formula, case, theory, remark, result
rock salt Al0.67Sc0.33N with Si on 8.33% of the cation sites and C on 8.33% of the anion sites, "stress-free, one quasi-random Al28Sc16Si4C4N44 cell", PBEsol, the same calculation in r2SCAN+rVV10 missed its lab check, energy relative to the wurtzite phase 116.1 meV per formula unit
the reaction Ru(acac)2(CO)2* → Ru(acac)2(CO)* + CO* on Ru(0001) precovered with 13.2 Al per nm², "1.59 nm² cell, acac: acetylacetonate", harmonic transition-state theory on rev-vdW-DF2, "this method missed its lab check on clean surfaces' barriers; the barrier may be far too high, as the path may not begin at the reactant's lowest pose; the surface itself rearranges; the search may have missed a lower arrangement of the layer; may be too fast, as any rise to the separated fragments isn't counted", log10 of the fraction of gas-phase collisions with the surface that lead to reaction at 300 °C 0.0
the reaction Cu(hfac)(cod)* → Cu(hfac)* + cod* on Al-terminated θ-CuAl2(001) precovered with 21.9 Cu per nm², "1.83 nm² cell, cod: 1,5-cyclooctadiene, hfac: hexafluoroacetylacetonate", rev-vdW-DF2, "this method missed its lab check on clean surfaces' barriers; the surface itself rearranges; the layer rearranges into a lower form than its reference; an adsorbed state may be short-lived; it may split as it lands; the barrier may be far too high, as the path may not begin at the reactant's lowest pose; counts from the reactant's rearranged layer; the top may be too high, as its layer is in a higher form than the reactant's; the layer is metastable; only an estimate, as no saddle converged", activation energy from the adsorbed reactant 0.44 eV
hafnon (hafnium orthosilicate), "complex of substitutional Al on the Si site and substitutional F on the O site (AlSi–FO), ground-state structure at each charge state q", HSEsol, not checked against measurements, "relaxation volume in charge state +1 with the Fermi level at the valence band maximum 4.8 Å³; ΔV_rel (q = +1, E_F = E_C) 8.4 Å³"